{"compound": "Cd3PbSe2S2", "space_group": "P1", "system": "ordered Cm structure with 64% unlike-atom pairs", "method": "HSE06", "calculated bandgap [eV]": 2.24}
{"compound": "VZnO3", "space_group": "R-3", "method": "r2SCAN", "calculated bandgap [eV]": 0.00}
{"compound": "Nb3Si2", "space_group": "P4/mbm", "system": "(110) plane strained biaxially by -1%", "method": "MN15-L", "calculated bandgap [eV]": 0.00}
{"compound": "rhombohedral YOCl", "method": "HSE06+D3", "calculated bandgap [eV]": 5.86}
{"compound": "Ni2AuCuSn4", "space_group": "P-3m1", "method": "HSE06", "calculated bandgap [eV]": 0.00}
{"compound": "C6H12N2S4", "space_group": "P-1", "system": "at 2 GPa", "method": "HSE06+D3(BJ)", "calculated bandgap [eV]": 1.09}
{"compound": "AuIr5", "space_group": "P4/mmm", "method": "r2SCAN", "calculated bandgap [eV]": 0.00}
{"compound": "ordered Si0.375Ge0.625", "space_group": "R3m", "system": "(0001) plane strained biaxially by +1.5%", "method": "HSE06", "calculated bandgap [eV]": 0.94}